DFT results

Task: estimate the r²SCANh result for the neutral N vacancy in aluminum nitride (AlN) (N-rich).
Answer: formation energy 6.8 eV

Task: estimate the r²SCAN+rVV10 result for a neutral Ag vacancy in AgIn3As2Se2 (space group P-4m2) (Ag-rich).
Answer: formation energy 0.8 eV

Task: estimate the r²SCAN+rVV10 result for the neutral La vacancy in tetragonal LaNiSb2 (lanthanum nickel antimonide) (space group P4/nmm) (La-rich).
Answer: formation energy 4.5 eV

Task: estimate the r²SCAN+U result for a neutral O vacancy in V3MoO6 (space group R3) (O-rich).
Answer: formation energy 5.8 eV

Q: What does r2SCAN meta-GGA give for the neutral O vacancy in Ruddlesden-Popper Sr3Fe2O6 (O-rich)?
A: The formation energy is 4.4 eV.

Task: estimate the r2SCAN meta-GGA result for a neutral Se vacancy in Bi2Sn3Se6 (space group R-3m) (Se-rich).
Answer: formation energy 1.7 eV

Task: estimate the r²SCAN+rVV10 result for the neutral Te vacancy in rhombohedral La2GaTe (lanthanum gallium telluride) (space group R-3m) (Te-rich).
Answer: formation energy 4.5 eV

Task: estimate the r²SCAN+rVV10 result for the neutral Sn vacancy in cubic PdSnS (palladium tin sulfide) (space group P213) (Sn-rich).
Answer: formation energy 3.5 eV

Q: What does r²SCAN+rVV10 give for the neutral Cl vacancy in tetragonal La4AuCl3 (lanthanum gold chloride) (space group I4/mmm) (Cl-rich)?
A: The formation energy is 4.2 eV.

Task: estimate the r2SCAN meta-GGA result for a neutral Pd vacancy in PdAl3 (space group P21/m) (Pd-rich).
Answer: formation energy 2.5 eV

Q: What does HSE06 hybrid DFT give for the neutral Te vacancy in tetragonal Cu2ZnGeTe4 (space group I-4) (Te-rich)?
A: The formation energy is 1.8 eV.

Task: estimate the r2SCAN meta-GGA result for the neutral Zn vacancy in monoclinic Cu2ZnSnTe2Se2 (space group C2) (Zn-rich).
Answer: formation energy 1.3 eV

Task: estimate the r2SCAN meta-GGA result for a neutral N vacancy in GaAl2N3 (space group Cm) (N-rich).
Answer: formation energy 4.6 eV

Q: What does r2SCAN meta-GGA give for a neutral Zn vacancy in HfTiZnN (space group Cmcm) (Zn-rich)?
A: The formation energy is 2.1 eV.

Task: estimate the GGA-PBEsol result for a neutral Pt vacancy in ScPtSi (space group Pnma) (Pt-rich).
Answer: formation energy 3.4 eV

Task: estimate the r2SCAN meta-GGA result for the neutral Zn vacancy in rhombohedral ordered Cd0.2Zn0.8S (space group R3m) (Zn-rich).
Answer: formation energy 4.2 eV

Task: estimate the r2SCAN meta-GGA result for the neutral O vacancy in orthorhombic ZnGaAlO4 (zinc gallium aluminum oxide) (space group Imma) (O-rich).
Answer: formation energy 5.5 eV

Q: What does r2SCAN meta-GGA give for the neutral Cu vacancy in monoclinic Cu2HgSiSeS3 (space group Cm) (Cu-rich)?
A: The formation energy is 0.4 eV.

Task: estimate the r²SCAN+rVV10 result for the neutral Te vacancy in tetragonal Cu3GeTe4 (space group I-42m) (Te-rich).
Answer: formation energy 2.2 eV

Q: What does r2SCAN meta-GGA give for a neutral Ga vacancy in Mg4Ag2Ga5 (space group P2/m) (Ga-rich)?
A: The formation energy is 0.4 eV.

Q: What does r2SCAN meta-GGA give for the neutral Zn vacancy in tetragonal ordered CaHg0.5Zn0.5Te2 (space group I-42m) (Zn-rich)?
A: The formation energy is 2.5 eV.

Q: What does r2SCAN meta-GGA give for a neutral Ca vacancy in CaRhAs2 (space group Pnma) (Ca-rich)?
A: The formation energy is 2.9 eV.

Task: estimate the r2SCAN meta-GGA result for the neutral Mn vacancy in TiNiSi-type MnNiGe (Mn-rich).
Answer: formation energy 1.3 eV

Q: What does r²SCAN+U give for the neutral O vacancy in nickel orthoborate kotoite (O-rich)?
A: The formation energy is 6.5 eV.